According to transition-state theory with Eckart tunneling on PBE0-D3(BJ)//ωB97X-D3(BJ), the protolysis reaction TiF4(g) + CH3CH(CH3)OH(g) → Ti(CH3CH(CH3)O)F3(g) + HF(g) (remark: the same calculation in ωB97M-V missed its lab check on rates) has a log10 k_HPL at 100 °C (k in cm³/molecule/s) of -16.4, a log10 k_HPL at 200 °C (k in cm³/molecule/s) of -16.1, a log10 k_HPL at 300 °C (k in cm³/molecule/s) of -15.9 and a log10 k_HPL at 400 °C (k in cm³/molecule/s) of -15.7.
At the transition-state theory with Eckart tunneling on PBE0-D3(BJ)//ωB97X-D3(BJ) level, the gas-phase protolysis IrCp(CO)2 + HI → IrI(CO)2 + CpH (remark: the same calculation in ωB97M-V missed its lab check on rates) shows a log10 k_HPL at 100 °C (k in cm³/molecule/s) of -26.7, a log10 k_HPL at 200 °C (k in cm³/molecule/s) of -24.0, a log10 k_HPL at 300 °C (k in cm³/molecule/s) of -22.2 and a log10 k_HPL at 400 °C (k in cm³/molecule/s) of -20.9.
According to transition-state theory with Eckart tunneling on r²SCAN-D4//ωB97X-D3(BJ), the gas-phase abstraction Ru(dmbd)(CO)3 + OH → Ru(CH3C(CH2)C(CH2)CH2)(CO)3 + H2O (dmbd: 2,3-dimethylbutadiene) (remark: not checked against measurements) has a log10 k_HPL at 100 °C (k in cm³/molecule/s) of -9.5, a log10 k_HPL at 200 °C (k in cm³/molecule/s) of -9.9, a log10 k_HPL at 300 °C (k in cm³/molecule/s) of -10.3 and a log10 k_HPL at 400 °C (k in cm³/molecule/s) of -10.7.
At the transition-state theory with Eckart tunneling on ωB97M-V//ωB97X-D3(BJ) level, the gas-phase reaction Hf(CH3O)3Cp + HOSiH2OSiH2OH → Hf(OSiH2OSiH2OH)(CH3O)2Cp + CH3OH (second reactant: a molecular model of a pair of neighbouring silanols; surface modeled: silica) (remark: not checked against measurements; a proton relay through the neighboring OH wasn't searched, and can be far lower; overstated, as the saddle lies below the reactants) shows a log10 k_HPL at 100 °C (k in cm³/molecule/s) of -10.8, a log10 k_HPL at 200 °C (k in cm³/molecule/s) of -12.3, a log10 k_HPL at 300 °C (k in cm³/molecule/s) of -13.3 and a log10 k_HPL at 400 °C (k in cm³/molecule/s) of -14.0.
According to transition-state theory with Eckart tunneling on CCSD(T)//ωB97X-D3(BJ), the gas-phase ligand exchange InF3 + BH3 → InHF2 + BH2F (remark: not checked against measurements; in ωB97M-V at 300 °C it's limited by collisions, so only an upper bound; overstated, as the saddle lies below the reactants; its basis overbinds saddles with such heavy atoms, so the barrier is probably too low) has a log10 k_HPL at 100 °C (k in cm³/molecule/s) of -9.2, a log10 k_HPL at 200 °C (k in cm³/molecule/s) of -9.2, a log10 k_HPL at 300 °C (k in cm³/molecule/s) of -9.1 and a log10 k_HPL at 400 °C (k in cm³/molecule/s) of -9.1.
At the transition-state theory with Eckart tunneling on PW6B95-D3(BJ)//ωB97X-D3(BJ) level, the gas-phase reaction Al(CH3CH(CH3)O)(CH3)2 + B(OH)(OSiH3)2 → Al(OB(OSiH3)2)(CH3CH(CH3)O)(CH3) + CH4 (second reactant: a molecular model of boron's hydroxyl; surface modeled: silica) (remark: not checked against measurements; overstated, as the saddle lies below the reactants) shows a log10 k_HPL at 100 °C (k in cm³/molecule/s) of -15.5, a log10 k_HPL at 200 °C (k in cm³/molecule/s) of -15.9, a log10 k_HPL at 300 °C (k in cm³/molecule/s) of -16.1 and a log10 k_HPL at 400 °C (k in cm³/molecule/s) of -16.2.
According to transition-state theory with Eckart tunneling on PBE0-D3(BJ)//ωB97X-D3(BJ), the gas-phase oxidative addition Co(CO)3 + H2O → CoH(OH)(CO)3 (remark: the same calculation in ωB97M-V missed its lab check on rates; may be far slower at low pressure) has a log10 k_HPL at 100 °C (k in cm³/molecule/s) of -26.9, a log10 k_HPL at 200 °C (k in cm³/molecule/s) of -23.9, a log10 k_HPL at 300 °C (k in cm³/molecule/s) of -21.8 and a log10 k_HPL at 400 °C (k in cm³/molecule/s) of -20.3.
At the transition-state theory with Eckart tunneling on PW6B95-D3(BJ)//ωB97X-D3(BJ) level, the gas-phase abstraction Pt(acac)2 + OH → Pt(CH3C(O)CHC(CH2)O)(acac) + H2O (acac: acetylacetonate) (remark: not checked against measurements) shows a log10 k_HPL at 100 °C (k in cm³/molecule/s) of -11.1, a log10 k_HPL at 200 °C (k in cm³/molecule/s) of -11.4, a log10 k_HPL at 300 °C (k in cm³/molecule/s) of -11.6 and a log10 k_HPL at 400 °C (k in cm³/molecule/s) of -11.6.